compound, case, theory, remark, Ga 1s XPS binding energy shift (initial-state approximation) referenced to the mean of all Ga sites in the defect-free film [eV], "Ga 1s binding energy shift without final-state effects, relative to the same atom in the absence of the defect [eV]"
reduced-density amorphous InGaZnO₄ (ρ = 5.24 g cm⁻³), "Ga atom (bonded to 4 O; 3.79 Å from the defect) at an O vacancy holding two H (charge +2; as one H on metal and a hydroxyl; the missing O was bonded to 2 Ga and 1 Zn; nearest metals Ga at 1.9 Å, Ga at 1.9 Å, Zn at 2.6 Å, In at 3.6 Å and Ga at 3.8 Å)", DFT (r2SCAN), "not checked against measurements; a learned potential made the glass; without the cell's charged background, about 0.2 eV higher per unit of positive charge; with the core hole its sign may differ", 0.29, 0.04
amorphous indium gallium zinc oxide with an atomic ratio of In:Ga:Zn = 4:2:3, "Ga atom (bonded to 4 O; 3.18 Å from the defect) at an O vacancy holding two H (charge 0; as two H on metals; the missing O was bonded to 3 In and 1 Zn; nearest metals Zn at 2.1 Å, In at 2.2 Å, In at 2.3 Å, In at 2.5 Å and Zn at 3.1 Å)", DFT (r2SCAN), not checked against measurements; a learned potential made the glass; with the core hole its sign may differ, 0.23, -0.03
non-crystalline Ga-Zn oxide of metal composition Ga:Zn = 2:1, "Ga atom (bonded to 5 O; 3.75 Å from the defect) at interstitial H (charge -1; as a hydroxyl; nearest metals Zn at 2.6 Å, Zn at 2.6 Å, Zn at 2.6 Å, Zn at 2.7 Å and Zn at 2.7 Å)", DFT (r2SCAN), "not checked against measurements; a learned potential made the glass; metals trap two of the electrons, and in HSE06 such forms are almost never as stable as charge +1; includes a lasting rearrangement of the glass; without the cell's charged background, about 0.2 eV higher per unit of positive charge; with the core hole its sign may differ", -0.41, 0.02
non-crystalline Ga-Zn oxide of metal composition Ga:Zn = 5:1, "Ga atom (bonded to 4 O; 3.60 Å from the defect) at an O vacancy (charge +2; the missing O was bonded to 2 Ga and 1 Zn; nearest metals Ga at 2.0 Å, Zn at 2.4 Å, Ga at 2.9 Å, Ga at 3.0 Å and Ga at 3.1 Å)", DFT (r2SCAN), "not checked against measurements; a learned potential made the glass; includes a lasting rearrangement of the glass; without the cell's charged background, about 0.2 eV higher per unit of positive charge; with the core hole its sign may differ", 0.37, 0.38
amorphous In-Ga-Zn oxide (In:Ga:Zn = 1:4:1), "Ga atom (bonded to 4 O; 2.69 Å from the defect) at interstitial H (charge -1; as H on metal; nearest metals Zn at 1.6 Å, Ga at 1.8 Å, Ga at 2.7 Å, Ga at 3.4 Å and Ga at 3.4 Å)", DFT (r2SCAN), "not checked against measurements; a learned potential made the glass; usually not the lowest form at this charge; without the cell's charged background, about 0.2 eV higher per unit of positive charge; with the core hole its sign may differ", 0.02, -0.22
amorphous In-Ga-Zn oxide (In:Ga:Zn = 1:2:1), "Ga atom (bonded to 4 O; to 5 O without the defect; 2.12 Å from the defect) at an O vacancy (charge +2; the missing O was bonded to 3 Ga; nearest metals Ga at 2.0 Å, Ga at 2.1 Å, Ga at 2.2 Å, Zn at 2.7 Å and Zn at 3.1 Å)", DFT (r2SCAN), "not checked against measurements; a learned potential made the glass; without the cell's charged background, about 0.2 eV higher per unit of positive charge; with the core hole its sign may differ", -0.11, 0.09
amorphous indium gallium zinc oxide with an atomic ratio of In:Ga:Zn = 1:3:2, "Ga atom (bonded to 5 O; 3.14 Å from the defect) at interstitial H (charge +1; as a hydroxyl; nearest metals Zn at 2.4 Å, In at 2.5 Å, In at 2.8 Å, Ga at 2.9 Å and Zn at 2.9 Å)", DFT (r2SCAN), "not checked against measurements; a learned potential made the glass; without the cell's charged background, about 0.2 eV higher per unit of positive charge; with the core hole its sign may differ", -0.19, 0.01
amorphous indium gallium zinc oxide with an atomic ratio of In:Ga:Zn = 2:3:1, "Ga atom (neighbours O at 1.95, 1.97, 1.97, 1.98, 2.02 and 2.07 Å; nearest metal Ga at 2.84 Å; 3.64 Å from the defect) at an O vacancy (charge +2; the missing O was bonded to 1 In and 2 Ga; nearest metals In at 2.1 Å, Ga at 2.3 Å, Ga at 2.5 Å, Ga at 2.6 Å and Ga at 3.5 Å)", DFT (r2SCAN), "not checked against measurements; a learned potential made the glass; without the cell's charged background, about 0.2 eV higher per unit of positive charge; with the core hole its sign may differ", -0.38, -0.50